Computed values

Calculations on Ca10AlTi8NbSi10O50 [P-1, No. 2] with DFT (r2SCAN) yield an average atomic basin volume of calcium from Bader analysis of 11.9 Å3, an average atomic basin volume of aluminum from Bader analysis of 3.2 Å3, an average atomic basin volume of titanium from Bader analysis of 6.7 Å3, an average atomic basin volume of niobium from Bader analysis of 8.7 Å3, an average atomic basin volume of silicon from Bader analysis of 2.8 Å3 and an average atomic basin volume of oxygen from Bader analysis of 14.1 Å3.
With DFT (r2SCAN), we obtain for BaAg2BS4 [I-42m, No. 121] an average atomic basin volume of silver from Bader analysis of 20.3 Å3, an average atomic basin volume of barium from Bader analysis of 24.5 Å3, an average atomic basin volume of boron from Bader analysis of 3.7 Å3 and an average atomic basin volume of sulfur from Bader analysis of 24.0 Å3.